Calculated properties

According to rev-vdW-DF2, RuCp(CO) adsorbed on Ru(0001) has a net Bader charge of the adsorbate of -0.35 e, a work function change upon adsorption at one adsorbate per 1.02 nm² of -0.84 eV and a harmonic ν_max of the adsorbate of 3159 1/cm.